Crystal, Symmetry, System, Theory, Remark, Result, observed
rinneite K3NaFeCl6, -, "Cs-for-K substitution, 1 in 12", sX-LDA, "doubtful: the cells may differ in a second way, such as a distortion that only some of them made, so their differences needn't come from the stated change", calculated largest gap near E_F 3.755 eV; calculated gap between the highest occupied and lowest unoccupied levels 3.755 eV, -
Fe2Co(110) slab, "I4/mmm, No. 139", 4.0 Å film, HSE, doubtful: it includes the strain energy of another functional's geometry, E_surf 2.51 J/m2, -
In3GaAl3P7, "Cm, No. 8", -, HSE, -, calculated largest gap near E_F 1.842 eV; calculated gap between the highest occupied and lowest unoccupied levels 1.842 eV, -
CaZnGe, P63/mmc, "(11-20) surface, 8.5 Å film", r²SCAN, -, E_surf 1.12 J/m2, -
Ta4Mo3Ir, "Pmmm, No. 47", -, r²SCAN, -, enthalpy of formation -0.36 eV atom⁻¹, -
NbNiSn, "F-43m, No. 216", -, optB86b-vdW, doubtful: it includes the strain energy of another functional's geometry, enthalpy of formation -0.18 eV atom⁻¹, -
Nb7Fe6, R-3m, -, GGA-PBEsol, -, shear sound speed (polycrystalline) 2.869 km s⁻¹; Debye temperature (elastic) 397.0 K, -
CoTeS, -, "B substituting for S in a sheet, 1 in 12", PET-OMat-S (machine-learned potential), -, substitutional energy 2.03 eV, -
Ca3Sn, P63/mmc, "(10-11) surface, 8.2 Å film", HSE, -, E_vac − E_F 3.11 eV, -
Pd2AsTe, "P-6m2, No. 187", -, r²SCAN, -, V/N 19.7 A^3/atom, -
Sc6Au5Ga, "Cmmm, No. 65", -, GGA-PBEsol, -, V/N 18.9 A^3/atom, -
RhPt5, P4/mmm, "(110) surface, 3.9 Å film", PET-MAD-S 1.6 (machine-learned potential), -, E_surf 2.19 J/m2, -
Ti3Mo4RuN8, Cm, -, HISS, -, electronic DOS in a window of about ±0.4 eV centered on the Fermi energy 0.200 states/eV per atom, -
CrPt4, "C2/m, No. 12", "neutral missing Cr atom, 30-atom cell, Cr-rich", MACE-MPA-0 (machine-learned potential), -, formation enthalpy 1.84 eV, -
CsPbAs, "R3m, No. 160", -, PET-OMAD-S+D3(BJ) (machine-learned potential), -, V/N 34.2 A^3/atom, -
MgCd6ZnSe8, "P-42m, No. 111", "Te-for-Se substitution (next to 3 Cd and 1 Mg), 1 in 16", DD-r2SCANH, -, calculated largest gap near E_F 2.183 eV; calculated gap between the highest occupied and lowest unoccupied levels 2.183 eV, -
OsRuP4, "P2/m, No. 10", -, SevenNet-0 (machine-learned potential), -, V/N 14.8 A^3/atom, -
Ti3Ta2NbRu6, "P-3m1, No. 164", "W-for-Ta substitution, 1 in 8", r2SCAN+rVV10+SOC, -, substitutional energy 1.63 eV, -
Cu2GeSe2Te, Imm2, "(100) surface, 8.1 Å film", HSE, -, calculated minimum direct band gap 0.625 eV, -
YPtSn(10-10) slab, "P-62m, No. 189", 19.3 Å film, HSE, -, E_vac − E_F 3.24 eV, -
Pt9Zn2Sn, P4/mmm, "Ni substituting for Pt (site 1 of 4), 1 in 18", GGA-PBEsol, -, electronic DOS in a window of about ±0.4 eV centered on the Fermi energy 0.718 states/eV per atom, -
CaNbIr2Al(100) slab, "I-4m2, No. 119", 4.1 Å film, SG4, -, electronic DOS in a window of about ±0.2 eV centered on the Fermi energy 0.837 states/eV per atom, -
Au2Ag4In3Sn, "Amm2, No. 38", -, r²SCAN, doubtful, unit-cell edge length c 14.85 Å, -
Ba2Bi, "I4/mmm, No. 139", -, r²SCAN, -, lattice parameter a 5.320 Å; unit-cell edge length c 19.27 Å, -
gallium nitride (GaN), "P42/mnm, No. 136", "neutral missing N atom, 32-atom cell", GGA-PBEsol, -, calculated largest gap near E_F 2.340 eV; calculated gap between the highest occupied and lowest unoccupied levels 0.000 eV, "undoped GaN (hexagonal, P63mc): band gap = 3.44 eV (298 K)"
Sr3Al2Sn2, Immm, "(100) surface, 11.1 Å film", r2SCAN+SOC, -, E_vac − E_F 3.56 eV, -
Hf2FeCu(110) slab, "P4/mmm, No. 123", 8.8 Å film, LDA, -, electronic DOS in a window of about ±0.2 eV centered on the Fermi energy 0.814 states/eV per atom; highest spin moment of any atom 0.000 μB, -
Ca3Ta3WN7Cl, Cm, close pair, HSE, doubtful: it includes the strain energy of another functional's geometry, pair binding energy (negative = bound) -3.828 eV, -
Mg2La3In, "C2/m, No. 12", "Hg-for-In substitution, 1 in 4", r2SCAN+SOC, -, electronic DOS in a window of about ±0.4 eV centered on the Fermi energy 0.935 states/eV per atom, -
SrPbO2, "P4/mmm, No. 123", -, LDA, doubtful: it includes the strain energy of another functional's geometry, mixing energy relative to SrO and PbO in the Fm-3m structure -46.30 meV/atom, -
Co6Al5CdSi3, "P31m, No. 157", middle pair, HSE12s, -, electronic DOS in a window of about ±0.4 eV centered on the Fermi energy 0.468 states/eV per atom, -
ZrTi2Al5, C2/m, "neutral Zr vacancy, 32-atom cell", mBEEF, -, electronic DOS in a window of about ±0.4 eV centered on the Fermi energy 0.511 states/eV per atom, -